Computed values

HSE gives a 2D slab of ZrSSe (parallel bilayer, Se-on-Se stacking) (remark: doubtful) an ionization potential of 6.14 eV.